Computed values

Crystal & System & Method & Bond length from Ta to the ligand's sulfuryl O [Å] & min. bond length (Ta-OH) [Å] & Ta–OH bond length (max) [Å] & Shortest tantalum–water bond length [Å] & Length of the longest tantalum–water bond [Å] \\
\hline
[Ta(SO4)(OH)3(H2O)2] in water & distorted octahedral, singlet, ligand bound by 1 sulfuryl O; ligand, in any protonation state: sulfate & B3LYP-D4/C-PCM with no outer waters & 2.008 & 1.891 & 1.902 & 2.209 & 2.238 \\